Simulation summary

At the r2SCAN meta-GGA level, SnO$_{2}$ (P42/mnm) at a substitutional Zr doping level of 8.6×10²⁰/cm³ (3.12% of Sn positions) (periodically doped with neutral impurities, r2SCAN cell parameters from before doping, excluding SOC) (remark: not checked against measurements) shows a dopant scattering potential for electrons (rms matrix element times cell volume, between states 0.66 Å⁻¹ apart and 1.28 eV from the band edge) of 69 eV Å³. According to r2SCAN meta-GGA, Si (Fd-3m) with Pb on 3.12% of the Si sites (1.5×10²¹ cm⁻³) (periodic array of neutral dopants, at the undoped r2SCAN lattice, no spin-orbit coupling) (remark: not checked against measurements) has a dopant scattering potential for electrons (rms matrix element times cell volume, between states 1.15 Å⁻¹ apart and 0.13 eV from the band edge) of 31 eV Å³. According to r2SCAN meta-GGA, Si$_{3}$Ge (space group P-4m2) in which Bi replaces 2.08% of the Ge atoms (2.5×10²⁰ cm⁻³) (ordered-alloy model without spin-orbit coupling, periodic arrangement of neutral dopant atoms, undoped bulk r2SCAN cell dimensions) (remark: not checked against measurements) has a dopant scattering potential for electrons (rms matrix element times cell volume, between states 0.38 Å⁻¹ apart and 0.18 eV from the band edge) of 82 eV Å³. According to r2SCAN meta-GGA, In$_{2}$O$_{3}$ (cubic, Ia-3) with a substitutional W content of 9.5×10²⁰/cm³ (3.12% of In lattice sites) (ordered array of neutral impurities, 6 nearest-neighbor O, pure host's r2SCAN lattice, local symmetry 2, spin-orbit coupling neglected) (remark: not checked against measurements; another form is close in energy, and other methods may prefer it) has a dopant scattering potential for electrons (rms matrix element times cell volume, between states 0.62 Å⁻¹ apart and 1.21 eV from the band edge) of 40 eV Å³. At the LAK on r2SCAN geometries level, β-Ga2O3 (C2/m) with Zr on 4.17% of the Ga sites (1.6×10²¹ cm⁻³) (periodic array of neutral dopants, site beside 6 O, at the undoped r2SCAN lattice, site symmetry m, no spin-orbit coupling) (remark: not checked against measurements) shows a dopant scattering potential for electrons (rms matrix element times cell volume, between states 0.67 Å⁻¹ apart and 1.21 eV from the band edge) of 4 eV Å³. According to TASK on r2SCAN geometries, hexagonal SiC (4H, P6₃mc) containing 7.6×10²⁰ P atoms/cm³ in place of 1.56% of the Si atoms (periodic supercell, dopant charge state q = 0, k site next to 4 C, undoped r2SCAN cell parameters, site point group 3m, SOC not included) (remark: not checked against measurements; another form is close in energy, and other methods may prefer it) has a dopant scattering potential for electrons (rms matrix element times cell volume, between states 1.18 Å⁻¹ apart and 0.00 eV from the band edge) of 21 eV Å³. According to HSE06 on r2SCAN geometries, SnO2 (P42/mnm) with H on 1.56% of the O sites (8.6×10²⁰ cm⁻³) (periodic array of neutral dopants, at the undoped r2SCAN lattice, no spin-orbit coupling) (remark: not checked against measurements) has a dopant scattering potential for electrons (rms matrix element times cell volume, between states 0.66 Å⁻¹ apart and 1.28 eV from the band edge) of 200 eV Å³. At the TASK on r2SCAN geometries level, InGaZnO$_{4}$ in the R3m structure with 25% Si occupancy of the Ga positions (dopant density 3.1×10²¹ cm⁻³) (Ga/Zn layer-ordered crystal, periodic neutral dopants, pristine r2SCAN cell, no SOC) (remark: not checked against measurements) shows a dopant scattering potential for electrons (rms matrix element times cell volume, between states 1.12 Å⁻¹ apart and 2.69 eV from the band edge) of 50 eV Å³. At the TASK on r2SCAN geometries level, GaN (P63mc) with Sn on 2.08% of the Ga sites (9.2×10²⁰ cm⁻³) (periodic array of neutral dopants, at the undoped r2SCAN lattice, no spin-orbit coupling) (remark: not checked against measurements) shows a dopant scattering potential for electrons (rms matrix element times cell volume, between states 0.61 Å⁻¹ apart and 1.21 eV from the band edge) of 190 eV Å³. At the r2SCAN meta-GGA level, InGaZnO$_{4}$ in the R3m structure with 11.1% Ge occupancy of the In positions (dopant density 1.4×10²¹ cm⁻³) (Ga/Zn layer-ordered crystal, periodic neutral dopants, pristine r2SCAN cell, no SOC) (remark: not checked against measurements) shows a dopant scattering potential for electrons (rms matrix element times cell volume, between states 0.73 Å⁻¹ apart and 1.51 eV from the band edge) of 15 eV Å³. At the TASK on r2SCAN geometries level, ZnO (P63mc) with B on 2.78% of the Zn sites (1.2×10²¹ cm⁻³) (periodic array of neutral dopants, at the undoped r2SCAN lattice, no spin-orbit coupling) (remark: not checked against measurements) shows a dopant scattering potential for electrons (rms matrix element times cell volume, between states 0.60 Å⁻¹ apart and 1.05 eV from the band edge) of 56 eV Å³. According to r2SCAN meta-GGA, InGaZnO4 (R3m) with Zr on 4% of the Ga sites (4.9×10²⁰ cm⁻³) (crystal with Ga and Zn in separate layers, periodic array of neutral dopants, at the undoped r2SCAN lattice, no spin-orbit coupling) (remark: not checked against measurements) has a dopant scattering potential for electrons (rms matrix element times cell volume, between states 0.50 Å⁻¹ apart and 0.80 eV from the band edge) of 19 eV Å³. At the LAK on r2SCAN geometries level, c-Si (Fd-3m) at a substitutional Sb doping level of 2.3×10²⁰ cm⁻³ (atomic fraction 0.463%) (periodically doped with neutral impurities, r2SCAN cell parameters from before doping, excluding SOC) (remark: not checked against measurements) shows a dopant scattering potential for electrons (rms matrix element times cell volume, between states 0.39 Å⁻¹ apart and 0.00 eV from the band edge) of 17 eV Å³. According to r2SCAN meta-GGA, c-Si (Fd-3m) at a substitutional Ge doping level of 2.3×10²⁰ cm⁻³ (atomic fraction 0.463%) (periodically doped with neutral impurities, r2SCAN cell parameters from before doping, excluding SOC) (remark: not checked against measurements; the relaxation didn't fully converge) has a dopant scattering potential for electrons (rms matrix element times cell volume, between states 0.39 Å⁻¹ apart and 0.00 eV from the band edge) of 11 eV Å³. At the HSE06 on r2SCAN geometries level, InGaZnO$_{4}$ in the R3m structure with 11.1% Tl occupancy of the Ga positions (dopant density 1.4×10²¹ cm⁻³) (Ga/Zn layer-ordered crystal, periodic neutral dopants, pristine r2SCAN cell, no SOC) (remark: not checked against measurements) shows a dopant scattering potential for electrons (rms matrix element times cell volume, between states 0.73 Å⁻¹ apart and 1.51 eV from the band edge) of 170 eV Å³. According to HSE06 on r2SCAN geometries, Si$_{3}$Ge (space group P-4m2) in which As replaces 2.08% of the Si atoms (7.5×10²⁰ cm⁻³) (ordered alloy, periodic array of neutral dopants, site beside 2 Si and 2 Ge, at the undoped r2SCAN lattice, site symmetry mm2, no spin-orbit coupling) (remark: not checked against measurements; another form is close in energy, and other methods may prefer it) has a dopant scattering potential for electrons (rms matrix element times cell volume, between states 0.57 Å⁻¹ apart and 0.21 eV from the band edge) of 18 eV Å³.